DFT results

the third transition state in the aqueous cleavage of the Si-O bond of Si(OSiH3)2(O⁻)-OSiH3 (a cluster model of SiO2 in an alkali) by water (helped by H3PO4), 3 further explicit waters, etchant at 1 mol/L, associative path; at this point: H transfer; B3LYP-D4/C-PCM; Si–O(leaving group) distance: 1.867 Å; unsigned wavenumber of the imaginary mode: 598 cm⁻¹
magnesium grain boundary diffusion in fcc rhodium at the Σ9 (221)[1-10] symmetric tilt GB; r²SCAN (remark: this method missed its lab check); ΔE_seg (reference: most stable solute site in bulk Rh, negative = segregation favored): -0.18 eV
polar Pca2₁ ZrO₂ with cation-site fractions of 6.25% Y and 3.12% W, zero external stress, random alloy modelled by one Zr₂₉Y₂WO₆₄ SQS; r²SCAN (remark: not checked against measurements); mean electronic dielectric constant: 5.03
nickel in Fm-3m, No. 225, unsupported Ø 1 nm nanowire with [100] axial orientation, made, 26-atom repeat unit; r2SCAN on rescaled PBEsol geometries (remark: this method missed its lab check on elements' work functions); electron work function: 4.42 eV
a-Al₂O₃/a-SiO₂ stack, Si atom (bonded to 4 O at 1.56 to 1.77 Å; 2.6 Å from the defect's centre; 3.9 Å into the amorphous SiO2 from the interface) at an O vacancy (charge +2; 4.8 Å into the amorphous SiO2 from the interface) in a stack; PBEsol ΔSCF on HSE06 geometries (remark: atoms' shifts narrowly missed their lab check; one small model of the interface; atoms move off their sites; the frozen core made Si's shifts 12% too large in test molecules); ΔBE(Si 2p) vs. the interior mean of defect-free amorphous SiO₂: 1.59 eV; Si 2p initial-state shift with respect to the average binding energy in the interior of the amorphous SiO₂ without the defect: 1.75 eV; final-state contribution to the Si 2p core-level shift relative to the mean line inside defect-free amorphous SiO₂: -0.16 eV
CaTiO₃ in the perovskite structure with 2 Nd and 2 Al substituting for Ca and Ti, respectively, per 8 f.u., single SQS realization in space group Pm, no external stress, a ≤ b ≤ c in the pseudocubic frame; GGA-PBEsol (remark: the same calculation in r2SCAN+rVV10 missed its lab check; the perovskite cell's tilts and polarity may come from its cation order; the cell is polar, so this may be a frozen ferroelectric's response); polar soft-mode frequency ωSM along a: 49 cm⁻¹; soft phonon frequency for polarization along b: 135 cm⁻¹; soft-mode frequency ωs in the c direction: 110 cm⁻¹; fraction of the a-axis ionic permittivity due to the soft mode: 0.84; b-axis soft-mode contribution normalized to the b-axis ionic dielectric constant: 0.47; soft-mode dielectric strength normalised to the sum over all polar phonons (E ∥ c): 0.34
transition state of the gas-phase protolysis Ir(EtCp)(CO)2 + HI → IrI(CO)2 + EtCpH, singlet path; EtCpH: 1-ethylcyclopentadiene; ωB97X-D3(BJ); distance between the H and C atoms of the bond being made: 1.31 Å; MBO(H···C) for the bond being formed: 0.53
CH₃CNHCH₃ on Co/Si-terminated CoSi₂(110); optB88-vdW//rev-vdW-DF2 (remark: the same calculation in rev-vdW-DF2 missed its lab check); energy of formation from CH₄(g), NH₃(g) and H₂(g): 2.17 eV
atomic I adsorbed on Si-terminated C54-TiSi2(111) precovered with 6.6 I per nm², cell cross-section 1.36 nm^2; r2SCAN+rVV10//rev-vdW-DF2 (remark: the same calculation in rev-vdW-DF2 missed its lab check on clean surfaces; the surface itself rearranges); adsorbate binding energy (negative = attractive): -1.52 eV; E_ads − E_ads(clean surface), positive if weaker: 0.94 eV
parallel bilayer of Bi2SeTe2 in AbCaB AbCaB stacking, site order: bottom to top, uppercase = anion; r2SCAN+rVV10 (remark: not checked against measurements); VBM relative to the vacuum level above (at 0.08 of the way from Γ to K): -5.444 eV; proportion of the valence-band-edge state localised in layer 1 from the bottom: 50 %; proportion of the valence-band-edge state localised in layer 2 from the bottom: 50 %; CBM energy at the Γ point referenced to the top-surface vacuum level: -4.535 eV; layer 1 character of the conduction-band minimum (bottom layer = 1): 50 %; layer 2 character of the conduction-band minimum (bottom layer = 1): 50 %
Si(100)-2×1 slab with one OH on every dimer atom on one side of the row and one H on every dimer atom on the other, reaction O-H* + O-GaMe2* → (O)2GaMe* + CH4 (later ligand exchange; following O-H* + GaMe3 → O-GaMe2* + CH4; the grafted Ga is bonded to one O and one OH of the surface), slab area 1.18 nm² per cell; transition-state theory on RPBE//r2SCAN+rVV10 (remark: r2SCAN+rVV10 missed its lab check on barriers); common logarithm of the barrier-crossing rate coefficient in s⁻¹ at 100 °C: -1.2; common logarithm of the barrier-crossing rate coefficient in s⁻¹ at 200 °C: 1.7; common logarithm of the barrier-crossing rate coefficient in s⁻¹ at 300 °C: 3.5; common logarithm of the barrier-crossing rate coefficient in s⁻¹ at 400 °C: 4.9
rhombohedral perovskite lanthanum aluminum oxide, substitutional tin impurity at the aluminum site, spin-polarized, total moment 1 μB at charge state 0 and 0 μB at charge state -1; DD-r2SCAN (remark: one charge is never the lowest (negative U); from an extrapolated curve; such values missed their lab check); Franck–Condon energy EFC in final charge state -1, from the ground-state geometry of initial charge state 0: 1.41 eV; Huang–Rhys factor on the q = -1 potential energy surface, starting from the q = 0 structure: 36